monoclinic HfO2 (P21/c), S on O's site, on the O site with 3 Hf neighbours at a mean 2.08 Å, net spin 0 μB at charge +6 and 1 μB at charge +5, in a metastable form at charge +6 / DD-r2SCAN (remark: it has rearranged away from the named sites; the same atoms are lower as another defect; one charge is never the lowest (negative U); an unsure charge correction; other motions may carry the capture; one vibration describes it poorly; such barriers missed their lab check, and real ones can be far lower) / Marcus capture barrier (electron capture at charge +6): 0.67 eV